- a free-standing (110) film of 4 cation layers cut from rutile (P42/mnm) TiO2, 2×1 cell, with 2 NH3 taken up on each face per 38 Å² cell: one-shot HSE06 on r2SCAN+rVV10 orbitals and geometries (remark: not checked against measurements; these methods wrongly put other TiO2 phases below rutile) total energy referenced to the bulk P42/mnm rutile phase and isolated NH3 molecules (T = 0 K) -2.9 meV per cation